Computed values

[PET-MAD-S 1.6 (machine-learned potential)] Cu3InO2 (space group P2, monoclinic), (001)-plane biaxial strain: +1.2%: mean atomic volume = 15.3 A^3/atom
[DFT-LDA] Ni6GeSi (space group P4/mmm), +1% biaxial strain in the (001) plane (remark: doubtful: the average over energy may be far from the value at the Fermi level itself, and can even change the other way): average DOS within approximately ±0.2 eV of the Fermi level = 0.466 states/eV per atom
[DFT-LDA] SnS, sheet, +0.75% biaxial strain in its plane: hole eff. mass (directional harmonic avg.) = 0.167 m0
[DFT-LDA] hexagonal-diamond germanium, under uniaxial strain of +1% in the [11-20] direction: energy difference ΔE with respect to the unstrained lattice = 0.924 meV atom⁻¹, uniaxial tensile stress (negative in compression) = 1.365 GPa
[r²SCAN] TaScC2 (space group R-3m, rhombohedral): mean atomic volume = 11.7 A^3/atom
[GGA-PBEsol] Ni2PtTiSi8 (space group Cmmm, orthorhombic): calculated energy band gap = 0.00 eV
[GGA-PBE] Al8AsP3Sb4 (space group R3m), +2% uniaxial strain along [11-20] (remark: doubtful: it includes the strain energy of another functional's geometry): energy difference ΔE with respect to the unstrained lattice = -0.690 meV atom⁻¹
[MACE-MPA-0 (machine-learned potential)] Co2NiSi2 (space group P3m1, trigonal): mean atomic volume = 11.9 A^3/atom